DFT results

DFT-LDA predicts that substitutional Zn on the Si site in tetragonal silicon disulfide (1 in 8) has a substitution energy E_sub of 2.8 eV.

HSE gives a neutral Cd self-interstitial in trigonal CdGeTeO6 (P312) (27-atom cell) a maximum atomic displacement in the host lattice of 2.796 Å.

HSE predicts that a rhombohedral Ti2Au2C(10-11) slab (R-3m) (5.2 Å film) has a workfunction of 3.8 eV.

GGA-PBEsol predicts that a neutral Ge-on-Se antisite (site 3 of 5) in monoclinic Ge7SSe5Te (Cm) (42-atom cell) has a mean radial displacement of the defect's first coordination shell (positive outward) of -0.143 Å and a maximum atomic displacement in the host lattice of 0.263 Å.